Simulation summary

| crystal | space group | method | volume [Å³/atom] |
|---|---|---|---|
| In<sub>2</sub>S | Cmcm | HSE06 hybrid DFT | 25 |